Simulation summary

Calculations on Al(CH3)F(ads) → Al(CH3)(ads) + F(ads) on the Rh(100) surface with optB88-vdW//rev-vdW-DF2 (remark: this method puts whole depositions too far uphill) yield a reaction energy with each species adsorbed separately of 0.71 eV.
Calculations on CH3CNCH(a) → CH2CNCH(a) + H(a) on CoSi2(110)-Co/Si with RPBE//rev-vdW-DF2 yield an activation energy from the adsorbed reactant of 0.92 eV.
With HSE06 ΔSCF, we obtain for an O atom (bonded to 2 Si at 1.65 Å with an angle of 116°; bonded to the added Si; 1.6 Å into the amorphous SiO2 from the interface) at Si on C's site (charge 0; 0.2 Å into the amorphous SiO2 from the interface) in a stack of SiO2 layer on the 4H-SiC(1-100) surface (remark: atoms' shifts narrowly missed their lab check; one small model of the interface) a ΔE_B(O 1s) relative to the same atom in the defect-free system of -0.31 eV.
With r²SCAN, we obtain for Zn2SnO4 (P4122) with 12.5% Mo substitution for Zn (3.1×10²¹ cm⁻³) (ordered array of neutral impurities, 6 nearest-neighbor O, pure host's r2SCAN lattice, spin-orbit coupling neglected) (remark: the same calculation in HSE06 missed its lab check) a computed bandgap shift of the undoped host with the same number of added electrons and a uniform compensating background of -0.042 eV, a blue shift of the absorption edge of the undoped host at the same electron concentration in jellium of 1.892 eV, an electron effective mass from the plasma frequency (undoped host in jellium, same n) of 0.585 m₀ and an unscreened plasma frequency of the undoped host with the same number of electrons in a jellium background of 2.70 eV.
With transition-state theory with Eckart tunneling on ωB97M-V//ωB97X-D3(BJ), we obtain for the vapor-phase ligand metathesis of SiH(CH3)3 with GeH4 giving SiH2(CH3)2 and GeH3CH3 (remark: not checked against measurements) a log10 of the ratio of reaction rate to collision rate at 100 °C in the high-pressure limit of -50.0, a log10 of the ratio of reaction rate to collision rate at 200 °C in the high-pressure limit of -40.3, a log10 of the ratio of reaction rate to collision rate at 300 °C in the high-pressure limit of -34.0 and a log10 of the ratio of reaction rate to collision rate at 400 °C in the high-pressure limit of -29.5.
Calculations on vacancy-mediated migration of Sb in hexagonal zirconium diboride (space group P6/mmm) (replacing zirconium, with a zirconium-site vacancy as its partner) with r²SCAN (remark: not checked against measurements; may not be converged with the cell's size) yield a vacancy–solute binding energy, positive for attraction of 0.71 eV.
With PBEsol, we obtain for Mo substituting for Ta at a ⟨100⟩ edge dislocation in cubic tantalum (space group Im-3m) (b = ⟨100⟩, line direction ⟨011⟩, slip plane (011), defect spacing of 9.3 Å along the line) (remark: the same calculation in r2SCAN missed its lab check) an E_b to the dislocation, positive if attractive of 0.20 eV.
With r2SCAN+rVV10, we obtain for the reaction Si3H8(g) → SiH(SiH3)2* + H* (dissociative adsorption) at facing atoms of two dimer rows (bare Si and bare Si) on (2×1) reconstruction of clean Si(001) (slab area 2.36 nm² per cell) (remark: a state with two lone dangling bonds may have a lower, spin-polarized form) a length of the new Si-Si bond in the product of 2.33 Å and a new H-Si bond length in the product of 1.49 Å.